With HSE06, we obtain for a vacancy of O next to a vacancy of Zr in HfZrO4 (Pc) (polar orthorhombic phase, Hf and Zr in alternate (001) planes, charge -1, spin 1/2, on the O site with 1 Hf and 2 Zr at a mean 2.11 Å, about C1 symmetry, nucleus: Zr with 8 O at 2.04 to 2.73 Å, 2.73 Å from the atom with the most spin) (remark: this charge is never the stable one; the isotropic part lacks core polarization) a ⁹¹Zr dipolar hyperfine term T (A∥ = a_iso + 2T) of 0.26 MHz. With DD-PBE0 on HSE06 geometries, we obtain for Zr on Al's site in alpha-Al2O3 (R-3c) (charge -1, spin 1, about C3 symmetry, nucleus: Zr with 6 O at 2.12 to 2.23 Å, part of the defect and with the most spin) (remark: hardly checked against measurements for such a metal; the orbital term is left out, and may be large; the isotropic part lacks core polarization) a ⁹¹Zr dipolar hyperfine term T (A∥ = a_iso + 2T) of 8.78 MHz. With DD-PBE0 on HSE06 geometries, we obtain for fluorine at an interstitial site neighboring hydrogen at an interstitial site in monoclinic ZrO2 (P2_1/c, #14) (charge -1, spin 1/2, about C1 symmetry, nucleus: Zr with 7 O at 2.11 to 2.30 Å and 1 H at 2.43 Å, with the most spin) (remark: hardly checked against measurements for such a metal; this charge is never the stable one; the orbital term is left out, and may be large; the isotropic part lacks core polarization) a ⁹¹Zr dipolar hyperfine term T (A∥ = a_iso + 2T) of -10.3 MHz. Calculations on a silicon vacancy in zircon (ZrSiO4) (charge -3, spin 1/2, about Cs symmetry, nucleus: Zr with 8 O at 1.91 to 2.37 Å, 4.52 Å from the atom with the most spin) with DD-PBE0 on HSE06 geometries (remark: this charge is never the stable one; the isotropic part lacks core polarization) yield a ⁹¹Zr dipolar hyperfine term T (A∥ = a_iso + 2T) of -0.54 MHz. With PBEsol on HSE06 geometries, we obtain for zirconium replacing silicon neighboring a native oxygen interstitial in quartz (SiO2) (P3_221, #154) (charge +2, spin 1, about C1 symmetry, nucleus: Zr with 5 O at 1.89 to 2.36 Å, part of the defect, 3.45 Å from the atom with the most spin) (remark: the isotropic part lacks core polarization) a ⁹¹Zr dipolar hyperfine term T (A∥ = a_iso + 2T) of -0.07 MHz.